Task: estimate the DFT (r2SCAN) result for a substitutional Zr atom in germanium (charge q = 0, with off-site relaxation of Zr).
Answer: d(Zr–Ge) for the 3 closest Ge neighboring Zr or its starting site 2.57 Å, Zr–Ge bond-stretching force constant k (3 closest Ge among the neighbours of Zr and of its original site) 9.5 eV/Å², interatomic distance between Zr and the 4th nearest of the germanium atoms neighboring it or its starting position 2.90 Å and k_stretch(Zr–Ge) for the 4th closest Ge to Zr among those adjacent to it or to its initial site 2.9 eV/Å²